{"formula": "niobium hafnium oxide NbHf3O8", "sg": "P2/m", "case": "+2% [010] uniaxial strain", "xc": "r2SCAN meta-GGA", "d_max from Hf to its first coordination shell [Å]": 2.100, "mean ε_trans [%]": -0.660}
{"formula": "hafnium titanium sulfide Hf2TiS6", "sg": "C2/m", "case": "biaxially strained by +1% in the (001) plane", "xc": "r2SCAN+D3(BJ)", "d_max from Hf to its first coordination shell [Å]": 2.554, "out-of-plane strain ε⊥ for the (001) orientation [%]": -0.429}
{"formula": "HfZrNb2O8", "sg": "Amm2", "case": "-1% biaxial strain in the (001) plane", "xc": "r2SCAN meta-GGA", "d_max from Hf to its first coordination shell [Å]": 2.366, "out-of-plane strain ε⊥ for the (001) orientation [%]": 0.543}
{"formula": "HfTi5N6", "sg": "P2/m", "case": "-3.6% biaxial strain in the (001) plane", "xc": "DFT (PBEsol)", "d_max from Hf to its first coordination shell [Å]": 2.156, "out-of-plane strain ε⊥ for the (001) orientation [%]": 2.797}
{"formula": "hafnium titanium nitride Hf2Ti3N5", "sg": "C2/m", "case": "+0.75% [001] uniaxial strain", "xc": "r2SCAN meta-GGA", "d_max from Hf to its first coordination shell [Å]": 2.262, "mean ε_trans [%]": -0.193}
{"formula": "zirconium hafnium niobium nitride ZrHf2NbN4", "sg": "Cmmm", "case": "-2.4% [010] uniaxial strain", "xc": "DFT (PBEsol)", "d_max from Hf to its first coordination shell [Å]": 2.248, "mean ε_trans [%]": 0.379}
{"formula": "hafnium zirconium oxide HfZr3O8", "sg": "Amm2", "case": "-4.5% [001] uniaxial strain", "xc": "DFT (PBE)", "d_max from Hf to its first coordination shell [Å]": 2.086, "mean ε_trans [%]": 0.498}
{"formula": "hafnium titanium nitride HfTiN2", "sg": "C2", "case": "biaxially strained by +1.2% in the (001) plane", "xc": "DFT (PBEsol)", "d_max from Hf to its first coordination shell [Å]": 2.237, "out-of-plane strain ε⊥ for the (001) orientation [%]": -0.930}
{"formula": "lithium bismuth hafnium oxide LiBiHf2O6", "sg": "C2/m", "case": "biaxially strained by +1.6% in the (001) plane", "xc": "DFT (PBE)", "d_max from Hf to its first coordination shell [Å]": 2.108, "out-of-plane strain ε⊥ for the (001) orientation [%]": -1.578}
{"formula": "Hf3Ti2N5", "sg": "C2/m", "case": "-1.5% biaxial strain in the (100) plane", "xc": "DFT (PBE)", "d_max from Hf to its first coordination shell [Å]": 2.252, "out-of-plane strain ε⊥ for the (100) orientation [%]": 1.185}
{"formula": "HfTiNi2Sn2 intermetallic", "sg": "Pmn21", "case": "biaxially strained by +1.5% in the (100) plane", "xc": "DFT (PBE)", "d_max from Hf to its first coordination shell [Å]": 2.690, "out-of-plane strain ε⊥ for the (100) orientation [%]": -1.056}
{"formula": "CrB-type HfAl", "case": "under 10 GPa pressure", "xc": "r2SCAN meta-GGA", "d_max from Hf to its first coordination shell [Å]": 3.204, "volume change [%]": -6.713}
{"formula": "hafnium niobium titanium silicide HfNbTi2Si4", "sg": "Pmmm", "case": "biaxially strained by -0.8% in the (100) plane", "xc": "DFT (PBEsol)", "d_max from Hf to its first coordination shell [Å]": 2.889, "out-of-plane strain ε⊥ for the (100) orientation [%]": 0.792}
{"formula": "hafnium zirconium titanium oxide HfZrTi2O8", "sg": "Pm", "case": "biaxially strained by +0.8% in the (001) plane", "xc": "DFT (PBE)", "d_max from Hf to its first coordination shell [Å]": 2.079, "out-of-plane strain ε⊥ for the (001) orientation [%]": -1.237}
{"formula": "hafnium zirconium titanium nitride HfZr2Ti2N5", "sg": "Immm", "case": "biaxially strained by +0.5% in the (001) plane", "xc": "DFT (PBEsol)", "d_max from Hf to its first coordination shell [Å]": 2.224, "out-of-plane strain ε⊥ for the (001) orientation [%]": -0.331}
{"formula": "hafnium titanium niobium silicide HfTi2NbSi8", "sg": "Amm2", "case": "biaxially strained by +4.5% in the (001) plane", "xc": "DFT (PBEsol)", "d_max from Hf to its first coordination shell [Å]": 2.872, "out-of-plane strain ε⊥ for the (001) orientation [%]": -3.306}